formula  system  theory  remark  substitution energy [eV]
thortveitite-type magnesium pyroarsenate  Bi(As) center, 1 in 6  WC  doubtful: it includes the strain energy of another functional's geometry  2.64
rock-salt silver chloride  Mn(Ag) center, 1 in 16  MACE-MPA-0 (machine-learned potential)  -  -0.99